Computed values

At the r2SCAN+rVV10 level, antipolar ZrO2 (orthorhombic, Pbca, No. 61) with site occupancies of 12.5% Nb (cation) and 6.25% N (anion) (zero stress, one Zr28Nb4O60N4 special quasirandom structure (SQS)) shows an effective coordination number of niobium of 6.6, an average bond length lav of Nb of 2.077 angstrom, an effective coordination number of zirconium of 6.8, an average bond length lav of Zr of 2.150 angstrom, an effective coordination number of nitrogen of 3.8 and an average bond length lav of N of 2.104 angstrom. According to r2SCAN+rVV10, (Ca, Nb) co-doped monoclinic HfO2 (P21/c) with 3.12% Ca and 6.25% Nb on the cation sites (zero stress, one Hf29Nb2CaO64 special quasirandom structure (SQS)) has an effective coordination number of niobium of 6.6, an average bond length lav of Nb of 2.046 angstrom, an effective coordination number of hafnium of 6.7, an average bond length lav of Hf of 2.125 angstrom, an effective coordination number of calcium of 6.8 and an average bond length lav of Ca of 2.282 angstrom. According to r2SCAN+rVV10, polar orthorhombic HfO2 (space group Pca2_1) with 6.25% of the cations replaced by Nb and 3.12% of the anions replaced by N (zero stress, one Hf30Nb2O62N2 special quasirandom structure (SQS)) has an effective coordination number of niobium of 6.2, an average bond length lav of Nb of 2.053 angstrom, an effective coordination number of hafnium of 6.8, an average bond length lav of Hf of 2.132 angstrom, an effective coordination number of oxygen of 3.4 and an average bond length lav of O of 2.127 angstrom. At the r2SCAN+rVV10 level, polar orthorhombic HfO2 (space group Pca2_1) with 3.12% of the cations replaced by Nb and 1.56% of the anions replaced by N (zero stress, one Hf31NbO63N special quasirandom structure (SQS)) shows an effective coordination number of niobium of 6.3, an average bond length lav of Nb of 2.054 angstrom, an effective coordination number of hafnium of 6.8, an average bond length lav of Hf of 2.132 angstrom, an effective coordination number of oxygen of 3.4 and an average bond length lav of O of 2.129 angstrom. According to r2SCAN+rVV10, perovskite KNbO3 ((001) film at +3% biaxial strain, space group Amm2) (remark: not checked against measurements) has a Nb effective coordination number of 4.7, a largest Nb displacement magnitude u_max from ideal positions of 0.26 angstrom and a largest O displacement magnitude u_max from ideal positions of 0.05 angstrom. According to r2SCAN+rVV10, monoclinic (P21/c) Hf0.5Zr0.5O2 with Nb on 12.5% of the cation sites and N on 6.25% of the anion sites (stress-free, one quasi-random Hf14Zr14Nb4O60N4 cell) has an effective coordination number of niobium of 6.5, an average bond length lav of Nb of 2.070 angstrom, an effective coordination number of hafnium of 6.7, an average bond length lav of Hf of 2.128 angstrom, an effective coordination number of zirconium of 6.7 and an average bond length lav of Zr of 2.140 angstrom. According to r2SCAN+rVV10, (Mg, Nb) co-doped monoclinic ZrO2 (P21/c) with 3.12% Mg and 6.25% Nb on the cation sites (zero stress, one Zr29Nb2MgO64 special quasirandom structure (SQS)) has an effective coordination number of niobium of 6.5, an average bond length lav of Nb of 2.046 angstrom, an effective coordination number of zirconium of 6.7, an average bond length lav of Zr of 2.139 angstrom, an effective coordination number of magnesium of 6.3 and an average bond length lav of Mg of 2.163 angstrom. According to r2SCAN+rVV10, polar orthorhombic ZrO2 (space group Pca2_1) with 3.12% of the cations replaced by Nb and 1.56% of the anions replaced by N (zero stress, one Zr31NbO63N special quasirandom structure (SQS)) has an effective coordination number of niobium of 6.2, an average bond length lav of Nb of 2.053 angstrom, an effective coordination number of zirconium of 6.7, an average bond length lav of Zr of 2.147 angstrom, an effective coordination number of oxygen of 3.4 and an average bond length lav of O of 2.143 angstrom. At the r2SCAN+rVV10 level, t-phase ZrO2 (P42/nmc) doped with 6.25% Nb (cation-site basis) and 3.12% N (anion-site basis) (zero stress, one Zr30Nb2O62N2 special quasirandom structure (SQS)) shows an effective coordination number of niobium of 4.4, an average bond length lav of Nb of 1.949 angstrom, an effective coordination number of zirconium of 6.6, an average bond length lav of Zr of 2.154 angstrom, an effective coordination number of oxygen of 3.2 and an average bond length lav of O of 2.144 angstrom. At the r2SCAN+rVV10 level, ZrO2 in the polar orthorhombic Pca2_1 structure with Nb replacing 12.5% of the cations and 3.12% of the cation sites left empty for charge compensation (zero stress, one Zr27Nb4O64 special quasirandom structure (SQS)) shows an effective coordination number of niobium of 5.9, an average bond length lav of Nb of 2.019 angstrom, an effective coordination number of zirconium of 6.7, an average bond length lav of Zr of 2.140 angstrom, an effective coordination number of oxygen of 3.2 and an average bond length lav of O of 2.119 angstrom. At the r2SCAN+rVV10 level, antipolar orthorhombic (Pbca) HfO2 with Nb on 12.5% of the cation sites and N on 6.25% of the anion sites (stress-free, one quasi-random Hf28Nb4O60N4 cell) shows an effective coordination number of niobium of 6.4, an average bond length lav of Nb of 2.071 angstrom, an effective coordination number of hafnium of 6.8, an average bond length lav of Hf of 2.134 angstrom, an effective coordination number of oxygen of 3.4 and an average bond length lav of O of 2.128 angstrom. At the r2SCAN+rVV10 level, (La, Nb) co-doped monoclinic Hf0.5Zr0.5O2 (P21/c) with 12.5% La and 12.5% Nb on the cation sites (zero stress, one Hf12Zr12La4Nb4O64 special quasirandom structure (SQS)) shows an effective coordination number of niobium of 5.8, an average bond length lav of Nb of 2.018 angstrom, an effective coordination number of oxygen of 3.2 and an average bond length lav of O of 2.132 angstrom.